How well do first-principles methods describe ζ-Nb4C3?

Lattice constant a. Experiment gives 3.14 Å (laitakarite type). Calculations give 3.12 Å with PBE+D3(BJ), 3.121 Å with PBEsol and 3.152 Å with r2SCAN.

Lattice constant c. In the lab it is 30.1 Å (laitakarite type). Calculations give 30.38 Å with PBE+D3(BJ), 30.49 Å with r2SCAN and 30.41 Å with PBEsol.